First-principles data

wurtzite GaN (space group P63mc), Mn on Ga's site next to Si on Ga's site, charge 0, spin 5/2, about Cs symmetry, nucleus: Ga with 4 N at 1.91 to 1.96 Å, 3.2 Å from the atom with the most spin, mean of 2 alike; PBEsol on HSE06 geometries (remark: the isotropic part lacks core polarization); isotropic ⁶⁹Ga hyperfine coupling a: 11.2 MHz; axial ⁶⁹Ga hyperfine coupling b (A∥ = a + 2b): 0.62 MHz
beta-Ga2O3 (space group C2/m), Hf on Ga's site next to Zn on Ga's site, charge +1, spin 1/2, on the Ga site with 4 O at a mean 1.84 Å and the Ga site with 6 O at a mean 2.00 Å, about C1 symmetry, nucleus: Ga with 6 O at 1.92 to 2.06 Å, 2.02 Å from the atom with the most spin; r2SCAN on HSE06 geometries (remark: the isotropic part lacks core polarization; in a test radical the isotropic part was over 25% off the all-electron value); isotropic ⁶⁹Ga hyperfine coupling a: -49.9 MHz; axial ⁶⁹Ga hyperfine coupling b (A∥ = a + 2b): -0.33 MHz